Computed values

Calculations on Tm₃Bi₁₃O₂₄ in P1, No. 1 with r²SCAN yield a density of 8.76 g/cm³ and an E_compound − E_competing phases of 14 meV atom⁻¹.

Calculations on Ru₂SnTe in Pmn2₁, No. 31 with r²SCAN+rVV10 yield a density of 10.13 g/cm³, an E_compound − E_competing phases of 184 meV atom⁻¹, a cohesive energy per atom of 4.89 eV atom⁻¹ and a density of states at the Fermi level of 0.57 per eV per atom.

With r²SCAN+U+rVV10, we obtain for TlCu₂O₄ in I4₁/a, No. 88 a density of 8.68 g/cm³.

With r²SCAN+rVV10, we obtain for InAlF4 in P4/mbm a density of 4.50 g/cm³ and a cohesive energy per atom of 4.85 eV atom⁻¹.